Formula; Space group; Case; Theory; Remark; ΔE_sub [eV]
Ti3Sn; Pm-3m; Rh_Ti center, 1 out of 24; r2SCAN; -; -0.3
h-yttrium indate; -; Si_O center (site 3 of 4), 1 out of 18; WC; doubtful: it includes the strain energy of another functional's geometry; 8.1
RuAl2; I4/mmm; Ni substituting for Al, 1 in 18; TM; doubtful: it includes the strain energy of another functional's geometry; 1.3
Cu2GaAlTe4; I-42m; Hg_Cu center, 1 out of 8; r2SCAN; doubtful; 0.8
ordered Cd0.75Zn0.25S; P-4m2; Hg_Cd center (site 2 of 2), 1 out of 12; PBEsol; -; 0.9
MgCu2SiSe4; Pmn2_1; C_Si center, 1 out of 4; PBEsol; -; 3.8
Mg4Zn3; R-3; Li_Mg center (next to 8 Mg and 6 Zn), 1 out of 16; PBEsol; -; -0.5
Sr2HfSnO6; P2_1/c; Sc_Hf center, 1 out of 4; MACE-MPA-0 (machine-learned potential); -; 1.9